First-principles data

formula	space group	method	net magnetic moment [μB/atom]
AgCuTiF$_8$	P3m1, #156	rSCAN	0.09